{"formula": "As dangling bond (backed by one Al, one Ga and one In) with added H near the interface of Al2O3 on As-terminated In0.5Ga0.5As(001)", "case": "bottom As-terminated (001) In0.5Ga0.5As/Al2O3 interface #2, site 0.8 Å into In0.5Ga0.5As", "xc": "r2SCAN meta-GGA", "remark": "one site in one model; the defect moves or rebonds away from this site; a lower structure may be missing; not checked against measurements", "binding energy (positive if bound) relative to interstitial H 9.1 Å into the In0.5Ga0.5As (Fermi level at the VBM of In0.5Ga0.5As) [eV]": 0.87, "binding energy (positive if bound) relative to interstitial H 9.1 Å into the In0.5Ga0.5As (Fermi level at mid-gap of In0.5Ga0.5As) [eV]": 1.07}